Simulation summary

Ga-Zn-O in the amorphous phase (Ga:Zn at. ratio 2:1), Zn atom (bonded to 5 O; to 6 O without the defect; 3.42 Å from the defect) at an O vacancy (charge 0; the missing O was bonded to 3 Ga; nearest metals Ga at 1.5 Å, Ga at 1.9 Å, Ga at 2.2 Å, Ga at 3.1 Å and Zn at 3.4 Å); r²SCAN (remark: not checked against measurements; a learned potential made the glass; includes a lasting rearrangement of the glass; with the core hole its sign may differ); initial-state Zn 1s core-level binding energy shift relative to the Zn average in the defect-free film: -0.13 eV; Zn 1s BE shift (initial state only, same atom, defective minus pristine): -0.15 eV
Ga-Zn-O in the amorphous phase (Ga:Zn at. ratio 1:5), Zn atom (bonded to 4 O; 3.07 Å from the defect) at an O vacancy holding one H (charge +1; as H on metal; the missing O was bonded to 5 Zn; nearest metals Zn at 1.9 Å, Zn at 2.3 Å, Zn at 2.3 Å, Zn at 2.4 Å and Zn at 2.7 Å); r²SCAN (remark: not checked against measurements; a learned potential made the glass; without the cell's charged background, about 0.2 eV higher per unit of positive charge; with the core hole its sign may differ); initial-state Zn 1s core-level binding energy shift relative to the Zn average in the defect-free film: 0.10 eV; Zn 1s BE shift (initial state only, same atom, defective minus pristine): -0.16 eV
amorphous multicomponent oxide with In, Ga and Zn cations in a mole ratio of 1:1:2, Zn atom (bonded to 5 O; to 4 O without the defect; 2.41 Å from the defect) at interstitial H (charge +1; as a hydroxyl; nearest metals Zn at 2.4 Å, Zn at 2.4 Å, Zn at 2.5 Å, In at 2.7 Å and Zn at 2.8 Å); r²SCAN (remark: not checked against measurements; a learned potential made the glass; includes a lasting rearrangement of the glass; without the cell's charged background, about 0.2 eV higher per unit of positive charge; with the core hole its sign may differ); initial-state Zn 1s core-level binding energy shift relative to the Zn average in the defect-free film: -0.25 eV; Zn 1s BE shift (initial state only, same atom, defective minus pristine): -0.15 eV
Ga-Zn-O in the amorphous phase (Ga:Zn at. ratio 1:1), Zn atom (bonded to 4 O; 3.47 Å from the defect) (the higher in shift of 2 such) at an O vacancy holding one H (charge -1; as H on metal; the missing O was bonded to 2 Ga and 1 Zn; nearest metals Ga at 1.2 Å, Ga at 1.8 Å, Zn at 2.1 Å, Ga at 3.4 Å and Ga at 3.7 Å); r²SCAN (remark: not checked against measurements; a learned potential made the glass; metals trap two of the electrons; without the cell's charged background, about 0.2 eV higher per unit of positive charge; with the core hole its sign may differ); initial-state Zn 1s core-level binding energy shift relative to the Zn average in the defect-free film: 0.30 eV; Zn 1s BE shift (initial state only, same atom, defective minus pristine): -0.11 eV
amorphous-phase InGaZnO4, Zn atom (bonded to 4 O; 2.84 Å from the defect) at an O vacancy holding one H (charge -1; as H on metal; the missing O was bonded to 1 In, 1 Ga and 1 Zn; nearest metals Zn at 1.7 Å, In at 1.9 Å, Ga at 2.3 Å, Ga at 2.6 Å and Ga at 3.1 Å); r²SCAN (remark: not checked against measurements; a learned potential made the glass; it may ionize in a larger cell; metals trap two of the electrons, and in HSE06 such forms are almost never as stable as charge +1; without the cell's charged background, about 0.2 eV higher per unit of positive charge; with the core hole its sign may differ); initial-state Zn 1s core-level binding energy shift relative to the Zn average in the defect-free film: -0.21 eV; Zn 1s BE shift (initial state only, same atom, defective minus pristine): 0.29 eV
amorphous In-Ga-Zn oxide (In:Ga:Zn = 1:3:6), Zn atom (bonded to 4 O; 3.80 Å from the defect) at interstitial H (charge -1; as a hydroxyl; nearest metals Zn at 2.2 Å, Zn at 2.4 Å, Ga at 2.4 Å, Zn at 2.7 Å and Zn at 2.8 Å); r²SCAN (remark: not checked against measurements; a learned potential made the glass; metals trap two of the electrons, and in HSE06 such forms are almost never as stable as charge +1; includes a lasting rearrangement of the glass; without the cell's charged background, about 0.2 eV higher per unit of positive charge; with the core hole its sign may differ); initial-state Zn 1s core-level binding energy shift relative to the Zn average in the defect-free film: 0.25 eV; Zn 1s BE shift (initial state only, same atom, defective minus pristine): -0.01 eV
amorphous Ga-Zn oxide (Ga:Zn = 1:2), Zn atom (bonded to 4 O; 3.95 Å from the defect) at an O vacancy (charge +2; the missing O was bonded to 1 Ga and 2 Zn; nearest metals Zn at 1.7 Å, Ga at 2.6 Å, Zn at 3.1 Å, Zn at 3.2 Å and Ga at 3.3 Å); r²SCAN (remark: not checked against measurements; a learned potential made the glass; without the cell's charged background, about 0.2 eV higher per unit of positive charge; with the core hole its sign may differ); initial-state Zn 1s core-level binding energy shift relative to the Zn average in the defect-free film: 0.32 eV; Zn 1s BE shift (initial state only, same atom, defective minus pristine): 0.29 eV
amorphous multicomponent oxide with In, Ga and Zn cations in a mole ratio of 4:2:3, Zn atom (bonded to 5 O; 2.59 Å from the defect) at an O vacancy with one H 3.5 Å away (charge -1; as H on metal; the missing O was bonded to 3 In and 1 Zn; the metals nearest to the vacant site are In at 1.9 Å, In at 2.2 Å, In at 2.2 Å, In at 2.4 Å and Zn at 2.9 Å); r²SCAN (remark: not checked against measurements; a learned potential made the glass; it may ionize in a larger cell; metals trap two of the electrons, and in HSE06 such forms are almost never as stable as charge +1; without the cell's charged background, about 0.2 eV higher per unit of positive charge; with the core hole its sign may differ); initial-state Zn 1s core-level binding energy shift relative to the Zn average in the defect-free film: -0.36 eV; Zn 1s BE shift (initial state only, same atom, defective minus pristine): -0.06 eV
amorphous In-Zn oxide (In:Zn = 2:1), Zn atom (bonded to 4 O; 3.08 Å from the defect) at interstitial H (charge -1; as H on metal; nearest metals In at 1.8 Å, In at 2.0 Å, Zn at 2.9 Å, Zn at 3.1 Å and In at 3.4 Å); r²SCAN (remark: not checked against measurements; a learned potential made the glass; usually not the lowest form at this charge; without the cell's charged background, about 0.2 eV higher per unit of positive charge; with the core hole its sign may differ); initial-state Zn 1s core-level binding energy shift relative to the Zn average in the defect-free film: -0.18 eV; Zn 1s BE shift (initial state only, same atom, defective minus pristine): 0.03 eV
amorphous multicomponent oxide with In, Ga and Zn cations in a mole ratio of 5:1:6, Zn atom (bonded to 5 O; to 4 O without the defect; 2.44 Å from the defect) at interstitial H (charge -1; as a hydroxyl; nearest metals Zn at 2.3 Å, Zn at 2.4 Å, Zn at 2.5 Å, In at 2.5 Å and Zn at 2.8 Å); r²SCAN (remark: not checked against measurements; a learned potential made the glass; it may ionize in a larger cell; metals trap two of the electrons, and in HSE06 such forms are almost never as stable as charge +1; without the cell's charged background, about 0.2 eV higher per unit of positive charge; with the core hole its sign may differ); initial-state Zn 1s core-level binding energy shift relative to the Zn average in the defect-free film: -0.11 eV; Zn 1s BE shift (initial state only, same atom, defective minus pristine): -0.50 eV
In-Zn-O in the amorphous phase (In:Zn at. ratio 5:1), Zn atom (bonded to 3 O; to 4 O without the defect; 1.87 Å from the defect) at an O vacancy (charge 0; the missing O was bonded to 2 In and 2 Zn; nearest metals In at 1.6 Å, Zn at 1.9 Å, In at 2.2 Å, Zn at 2.7 Å and In at 3.8 Å); r²SCAN (remark: not checked against measurements; a learned potential made the glass; it may ionize in a larger cell; with the core hole its sign may differ); initial-state Zn 1s core-level binding energy shift relative to the Zn average in the defect-free film: 0.82 eV; Zn 1s BE shift (initial state only, same atom, defective minus pristine): 0.83 eV
amorphous multicomponent oxide with In, Ga and Zn cations in a mole ratio of 1:1:4, Zn atom (bonded to 4 O; 2.51 Å from the defect) at an O vacancy holding one H (charge -1; as H on metal; the missing O was bonded to 1 In and 2 Zn; nearest metals Zn at 1.6 Å, Zn at 1.8 Å, In at 1.8 Å, In at 2.8 Å and Zn at 2.8 Å); r²SCAN (remark: not checked against measurements; a learned potential made the glass; metals trap two of the electrons, and in HSE06 such forms are almost never as stable as charge +1; without the cell's charged background, about 0.2 eV higher per unit of positive charge; with the core hole its sign may differ); initial-state Zn 1s core-level binding energy shift relative to the Zn average in the defect-free film: 0.01 eV; Zn 1s BE shift (initial state only, same atom, defective minus pristine): -0.02 eV
amorphous In-Zn oxide (In:Zn = 1:1), Zn atom (bonded to 4 O; to 5 O without the defect; 2.55 Å from the defect) at an O vacancy holding one H (charge +1; as H on metal; the missing O was bonded to 2 In and 2 Zn; nearest metals Zn at 1.9 Å, In at 2.1 Å, Zn at 2.6 Å, In at 3.0 Å and In at 3.6 Å); r²SCAN (remark: not checked against measurements; a learned potential made the glass; without the cell's charged background, about 0.2 eV higher per unit of positive charge; with the core hole its sign may differ); initial-state Zn 1s core-level binding energy shift relative to the Zn average in the defect-free film: 0.32 eV; Zn 1s BE shift (initial state only, same atom, defective minus pristine): 0.17 eV
In-Zn-O in the amorphous phase (In:Zn at. ratio 1:3), Zn atom (bonded to 4 O; 3.60 Å from the defect) at interstitial H (charge -1; as H on metal; nearest metals Zn at 1.6 Å, Zn at 1.7 Å, Zn at 2.7 Å, In at 2.9 Å and Zn at 3.2 Å); r²SCAN (remark: not checked against measurements; a learned potential made the glass; usually not the lowest form at this charge; includes a lasting rearrangement of the glass; without the cell's charged background, about 0.2 eV higher per unit of positive charge; with the core hole its sign may differ); initial-state Zn 1s core-level binding energy shift relative to the Zn average in the defect-free film: -0.51 eV; Zn 1s BE shift (initial state only, same atom, defective minus pristine): -0.57 eV
Ga-Zn-O in the amorphous phase (Ga:Zn at. ratio 5:1), Zn atom (neighbours O at 1.95, 2.13, 2.26, 2.28, 2.32 and 2.39 Å; nearest metal Ga at 3.11 Å), defect-free, quenched sample 5; r²SCAN (remark: not checked against measurements; a learned potential made the glass); initial-state Zn 1s core-level binding energy shift relative to the Zn average in the defect-free film: -0.01 eV
In-Zn-O in the amorphous phase (In:Zn at. ratio 1:2), Zn atom (neighbours O at 1.94, 1.98, 2.03 and 2.05 Å; nearest metal Zn at 2.97 Å), defect-free, quenched sample 5; r²SCAN (remark: not checked against measurements; a learned potential made the glass); initial-state Zn 1s core-level binding energy shift relative to the Zn average in the defect-free film: 0.15 eV
amorphous multicomponent oxide with In, Ga and Zn cations in a mole ratio of 3:1:1, Zn atom (bonded to 4 O; 3.64 Å from the defect) at an O vacancy with one H 2.8 Å away (charge -1; as H on metal; the missing O was bonded to 3 In; the metals nearest to the vacant site are In at 1.6 Å, In at 1.8 Å, In at 2.3 Å, In at 3.2 Å and Ga at 3.6 Å); r²SCAN (remark: not checked against measurements; a learned potential made the glass; it may ionize in a larger cell; metals trap two of the electrons, and in HSE06 such forms are almost never as stable as charge +1; without the cell's charged background, about 0.2 eV higher per unit of positive charge; with the core hole its sign may differ); initial-state Zn 1s core-level binding energy shift relative to the Zn average in the defect-free film: 0.21 eV; Zn 1s BE shift (initial state only, same atom, defective minus pristine): -0.06 eV
amorphous multicomponent oxide with In, Ga and Zn cations in a mole ratio of 1:3:2, Zn atom (neighbours O at 1.93, 1.94 and 2.05 Å; H at 1.62 Å; nearest metal Ga at 3.11 Å; 1.62 Å from the defect) at an O vacancy holding one H (charge -1; as H on metal; the missing O was bonded to 2 Ga and 1 Zn; nearest metals Ga at 1.5 Å, Ga at 1.7 Å, Zn at 2.3 Å, Ga at 3.2 Å and Ga at 3.3 Å); r²SCAN (remark: not checked against measurements; a learned potential made the glass; metals trap two of the electrons, and in HSE06 such forms are almost never as stable as charge +1; without the cell's charged background, about 0.2 eV higher per unit of positive charge; with the core hole its sign may differ); initial-state Zn 1s core-level binding energy shift relative to the Zn average in the defect-free film: 0.09 eV; Zn 1s BE shift (initial state only, same atom, defective minus pristine): 0.19 eV
amorphous multicomponent oxide with In, Ga and Zn cations in a mole ratio of 1:4:1, Zn atom (bonded to 4 O; 3.60 Å from the defect) at an O vacancy holding one H (charge -1; as H on metal; the missing O was bonded to 1 In, 1 Ga and 1 Zn; nearest metals Ga at 1.5 Å, In at 1.8 Å, Zn at 2.3 Å, In at 3.4 Å and Ga at 3.6 Å); r²SCAN (remark: not checked against measurements; a learned potential made the glass; metals trap two of the electrons, and in HSE06 such forms are almost never as stable as charge +1; without the cell's charged background, about 0.2 eV higher per unit of positive charge; with the core hole its sign may differ); initial-state Zn 1s core-level binding energy shift relative to the Zn average in the defect-free film: 0.01 eV; Zn 1s BE shift (initial state only, same atom, defective minus pristine): -0.07 eV
amorphous multicomponent oxide with In, Ga and Zn cations in a mole ratio of 2:1:3, Zn atom (bonded to 4 O; 3.38 Å from the defect) at interstitial H (charge -1; as a hydroxyl; nearest metals Ga at 2.3 Å, Zn at 2.6 Å, Ga at 2.6 Å, In at 2.8 Å and In at 2.8 Å); r²SCAN (remark: not checked against measurements; a learned potential made the glass; metals trap two of the electrons, and in HSE06 such forms are almost never as stable as charge +1; includes a lasting rearrangement of the glass; without the cell's charged background, about 0.2 eV higher per unit of positive charge; with the core hole its sign may differ); initial-state Zn 1s core-level binding energy shift relative to the Zn average in the defect-free film: -0.13 eV; Zn 1s BE shift (initial state only, same atom, defective minus pristine): 0.25 eV
amorphous multicomponent oxide with In, Ga and Zn cations in a mole ratio of 2:1:2, Zn atom (bonded to 5 O; to 4 O without the defect; 2.71 Å from the defect) at an O vacancy holding one H (charge -1; as H on metal; the missing O was bonded to 2 In and 2 Zn; nearest metals In at 2.0 Å, Zn at 2.0 Å, In at 2.1 Å, Zn at 2.3 Å and Ga at 3.4 Å); r²SCAN (remark: not checked against measurements; a learned potential made the glass; it may ionize in a larger cell; metals trap two of the electrons, and in HSE06 such forms are almost never as stable as charge +1; without the cell's charged background, about 0.2 eV higher per unit of positive charge; with the core hole its sign may differ); initial-state Zn 1s core-level binding energy shift relative to the Zn average in the defect-free film: 0.24 eV; Zn 1s BE shift (initial state only, same atom, defective minus pristine): 0.10 eV
In-Zn-O in the amorphous phase (In:Zn at. ratio 1:5), Zn atom (bonded to 4 O; 3.89 Å from the defect) at two interstitial H from a split H2 (charge 0; as one H on metal and a hydroxyl; the metals nearest to either H are Zn at 1.6 Å, Zn at 2.4 Å, Zn at 2.5 Å, In at 2.6 Å and In at 2.7 Å); r²SCAN (remark: not checked against measurements; a learned potential made the glass; includes a lasting rearrangement of the glass; with the core hole its sign may differ); initial-state Zn 1s core-level binding energy shift relative to the Zn average in the defect-free film: -0.01 eV; Zn 1s BE shift (initial state only, same atom, defective minus pristine): -0.05 eV
amorphous multicomponent oxide with In, Ga and Zn cations in a mole ratio of 3:2:1, Zn atom (bonded to 3 O; to 4 O without the defect; 2.51 Å from the defect) at an O vacancy (charge 0; the missing O was bonded to 1 In, 1 Ga and 2 Zn; nearest metals Ga at 1.7 Å, Zn at 2.0 Å, In at 2.4 Å, Zn at 2.5 Å and Ga at 3.2 Å); r²SCAN (remark: not checked against measurements; a learned potential made the glass; with the core hole its sign may differ); initial-state Zn 1s core-level binding energy shift relative to the Zn average in the defect-free film: 0.24 eV; Zn 1s BE shift (initial state only, same atom, defective minus pristine): 0.34 eV
amorphous multicomponent oxide with In, Ga and Zn cations in a mole ratio of 5:1:3, Zn atom (bonded to 4 O; to 5 O without the defect; 3.64 Å from the defect) at an O vacancy (charge +2; the missing O was bonded to 1 In, 1 Ga and 1 Zn; nearest metals Ga at 1.8 Å, Zn at 2.1 Å, In at 2.4 Å, Zn at 3.3 Å and In at 3.4 Å); r²SCAN (remark: not checked against measurements; a learned potential made the glass; without the cell's charged background, about 0.2 eV higher per unit of positive charge; with the core hole its sign may differ); initial-state Zn 1s core-level binding energy shift relative to the Zn average in the defect-free film: 0.01 eV; Zn 1s BE shift (initial state only, same atom, defective minus pristine): 0.23 eV